First-principles data

We ran r2SCAN on r2SCAN+rVV10 geometries on a C atom (bonded to O and S, and to 3 Ru of the surface) of intact adsorbed COS on (0001) face of ruthenium with 25% of its hcp hollows filled by oxygen in a 2×2 superstructure (coverage 0.99 per nm²) (remark: partly dissociated, with a bond stretched by over 18%; at best metastable, as a reacted form is lower) and found that its Bader charge of C (ground state) is 0.60 e, its Bader charge of C (with the core hole, counting its charge) is -0.19 e and its adsorbate's gain of Bader electrons with the core hole (which overstates the charge transfer) is 1.07.
When a C atom (bonded to 3 H and C; one of 4 alike) of intact adsorbed Si(OEt)4 on clean Mo(110) (coverage 0.89 per nm²) is calculated with r2SCAN on r2SCAN+rVV10 geometries (remark: partly dissociated, with a bond stretched by over 18%; the hole is probably overscreened in this small cell; a charge-transfer final state, so the main line may lie higher), the Bader charge of C (with the core hole, counting its charge) is -1.11 e and the adsorbate's gain of Bader electrons with the core hole (which overstates the charge transfer) is 0.51.